Simulation summary

## Pt_Si in tetragonal MoSi2(110) (Mo/Si termination, site depth 4.5 Å)
rev-vdW-DF2 results
z(Pt) − z(top atoms of clean surface): -4.53 Å
Pt displacement from the ideal lattice site: 0.12 Å
shortest d(Pt–Si): 2.50 Å
shortest d(Pt–Mo): 2.68 Å
Bader net atomic charge Q(Pt): -1.17 e
largest host-lattice atomic displacement u_max: 0.17 Å

## Ru(10-11) with one top-layer Ru atom replaced by Pt
rev-vdW-DF2 results
z(Pt) − z(top atoms of clean surface): 0.10 Å
Pt displacement from the ideal lattice site: 0.11 Å
shortest d(Pt–Ru): 2.66 Å
Bader net atomic charge Q(Pt): -0.48 e
largest host-lattice atomic displacement u_max: 0.04 Å